{"compound": "amorphous MoO3 with 4.1 OH per nm² (a model of molybdenum's native oxide) versus amorphous SiO2 with 4.1 OH per nm²", "system": "initial uptake of HfCl4 after the inhibitor butanethiol (100 Pa; a full layer wherever it stays), precursor at 10 Pa", "method": "transition-state theory on rev-vdW-DF2//r2SCAN+rVV10 (no better than guessing on published processes)", "remark": "this method missed its lab check on sticking probabilities; first steps on ideal surfaces, not a film's selectivity; one patch of a glass that a learned potential made; the slab has a lower form; this approach missed its lab check on selectivity", "log10 of the uptake rate on oxidised Mo over that on SiO2 (150 °C)": -0.1, "log10 of the uptake rate on oxidised Mo over that on SiO2 (250 °C)": 0.0}